DFT results

According to r2SCAN, Au incorporated on the Cu sublattice (Au(Cu)) in stannite Cu₂HgSiTe₄ [I4̄2m, tetragonal] (1 of 8 replaced) has a lattice parameter a of 6.181 Å, a length of lattice vector c of 11.88 Å, a mean distance between the dopant and its 4 nearest neighbours of 2.710 Å and a relative change in volume per atom of 1.242 %.
At the r2SCAN level, O incorporated on the P sublattice (O(P)) (site 5 of 6) in ordered Ga₀.₃₇₅Al₀.₆₂₅P [Amm2, orthorhombic] (1 of 16 replaced) shows a lattice parameter a of 3.844 Å, a unit-cell edge length b of 7.687 Å, a length of lattice vector c of 21.58 Å, a mean distance between the dopant and its 4 nearest neighbours of 2.139 Å and a relative change in volume per atom of -2.555 %.
At the HSE06 level, Y₄Sc₂O₉ [C2/m, monoclinic] shows a lattice parameter a of 12.81 Å, a unit-cell edge length b of 3.669 Å and a length of lattice vector c of 8.575 Å.
At the r2SCAN level, Li substituting for Ti in half-Heusler TiPtGe [F-43m] (1 in 8) shows a lattice parameter a of 5.952 Å, a mean distance between the dopant and its 4 nearest neighbours of 2.627 Å and a relative change in volume per atom of 0.082 %.
According to r2SCAN, Si incorporated on the Ga sublattice (Si(Ga)) (site 4 of 4) in InGa₄Al₃As₈ [Pm, monoclinic] (1 of 16 replaced) has a lattice parameter a of 7.025 Å, a unit-cell edge length b of 4.058 Å, a length of lattice vector c of 13.43 Å, a mean distance between the dopant and its 4 nearest neighbours of 2.419 Å and a relative change in volume per atom of 0.390 %.
At the r2SCAN level, substitutional Zr (Zr(Pd)) in face-centered cubic palladium (1 of 27 replaced) shows a lattice parameter a of 3.921 Å, a mean distance between the dopant and its 12 nearest neighbours of 2.765 Å and a relative change in volume per atom of 1.164 %.
At the r2SCAN level, HfAuCuIn [F4̄3m, cubic] shows a lattice parameter a of 6.567 Å, a crystallographic density Dx of 12.99 g/cc, an average nearest-neighbor distance of 2.844 Å and a minimum interatomic distance of 2.844 Å.
At the PBEsol level, Sn incorporated on the In sublattice (Sn(In)) (site 6 of 6) in IrIn₆Se₂S [P1, triclinic] (with 5.56% tin) shows a lattice parameter a of 6.656 Å, a unit-cell edge length b of 6.724 Å, a length of lattice vector c of 7.614 Å, a mean distance between the dopant and its 4 nearest neighbours of 2.652 Å and a relative change in volume per atom of 1.313 %.
According to r2SCAN, Hf substituting for Zr in MgZrAu6 [C2/m] (1 in 4) has a lattice parameter a of 9.138 Å, a unit-cell edge length b of 4.197 Å, a length of lattice vector c of 8.332 Å, a mean distance between the dopant and its 12 nearest neighbours of 2.922 Å and a relative change in volume per atom of -0.210 %.
At the r2SCAN level, Cu incorporated on the Fe sublattice (Cu(Fe)) in βII-lithium iron silicate (1 of 4 replaced) shows a lattice parameter a of 6.221 Å, a unit-cell edge length b of 5.310 Å, a length of lattice vector c of 4.922 Å, a mean distance between the dopant and its 4 nearest neighbours of 2.072 Å and a relative change in volume per atom of -0.403 %.
According to r2SCAN, I incorporated on the S sublattice (I(S)) (site 2 of 3) in α′-gallium sesquisulfide [Cc, monoclinic] (1 of 18 replaced) has a lattice parameter a of 11.39 Å, a unit-cell edge length b of 6.526 Å, a length of lattice vector c of 7.132 Å, a mean distance between the dopant and its 2 nearest neighbours of 2.687 Å and a relative change in volume per atom of 4.245 %.
According to PBEsol, Rb₂TeCl₂Br₄ [I4/m, tetragonal] has a lattice parameter a of 7.509 Å and a length of lattice vector c of 10.47 Å.
According to r2SCAN, Ge incorporated on the Ga sublattice (Ge(Ga)) in Mg₂GaPN₄ [Pmn2₁, orthorhombic] (1 of 4 replaced) has a lattice parameter a of 6.276 Å, a unit-cell edge length b of 5.604 Å, a length of lattice vector c of 5.045 Å, a mean distance between the dopant and its 4 nearest neighbours of 2.041 Å and a relative change in volume per atom of 1.019 %.
At the r2SCAN level, Ba incorporated on the Rb sublattice (Ba(Rb)) in Rb₂LiCrBr₆ [P3̄m1, trigonal] (1 of 6 replaced) shows a lattice parameter a of 7.370 Å, a length of lattice vector c of 6.384 Å, a mean distance between the dopant and its 9 nearest neighbours of 3.499 Å and a relative change in volume per atom of -1.077 %.
At the r2SCAN level, Rb₂NbBr₂I₄ [C2/m, monoclinic] shows a lattice parameter a of 10.42 Å, a unit-cell edge length b of 11.78 Å and a length of lattice vector c of 7.768 Å.
According to r2SCAN, MgMoIr₂ [P4/mmm, tetragonal] has a lattice parameter a of 2.862 Å and a length of lattice vector c of 7.271 Å.
According to r2SCAN, BiGaO₃ [P1̄, triclinic] has a lattice parameter a of 5.128 Å, a unit-cell edge length b of 5.128 Å and a length of lattice vector c of 7.416 Å.
At the r2SCAN level, Si5GeSn4 [I-4m2] shows a lattice parameter a of 4.186 Å and a length of lattice vector c of 29.68 Å.
According to r2SCAN, Se incorporated on the Cl sublattice (Se(Cl)) in rubidium hexachlorotechnetate(IV) [Fm3̄m, cubic] (1 of 24 replaced) has a lattice parameter a of 9.931 Å, a mean nearest-neighbor distance dNN of the dopant site of 2.212 Å and a relative change in volume per atom of 0.684 %.
According to r2SCAN, Be incorporated on the Si sublattice (Be(Si)) in CrB-type scandium monosilicide [Cmcm, orthorhombic] (with 3.12% beryllium) has a lattice parameter a of 3.992 Å, a unit-cell edge length b of 9.890 Å, a length of lattice vector c of 3.661 Å, a mean distance between the dopant and its 2 nearest neighbours of 2.258 Å and a relative change in volume per atom of -0.107 %.
According to r2SCAN, Rh4InSe8 [F-43m] has a lattice parameter a of 10.60 Å, a crystallographic density Dx of 6.454 g/cc, an average nearest-neighbor distance of 2.496 Å and a minimum interatomic distance of 2.459 Å.
At the r2SCAN level, Zr6N2O [Pnnm] shows a lattice parameter a of 5.200 Å, a unit-cell edge length b of 5.656 Å and a length of lattice vector c of 9.859 Å.
According to HSE06, S incorporated on the Br sublattice (S(Br)) (3-fold site) in Li₂CaBr₄ [C2/m, monoclinic] (1 of 20 replaced) has a lattice parameter a of 13.88 Å, a unit-cell edge length b of 4.303 Å, a length of lattice vector c of 7.092 Å, a mean nearest-neighbor distance dNN of the dopant site of 2.412 Å and a relative change in volume per atom of -0.131 %.
At the r2SCAN level, Zn incorporated on the Mg sublattice (Zn(Mg)) in MgTiFe₄ [F4̄3m, cubic] (1 of 4 replaced) (remark: doubtful) shows a lattice parameter a of 6.857 Å, a mean distance between the dopant and its 16 nearest neighbours of 2.858 Å and a relative change in volume per atom of -1.363 %.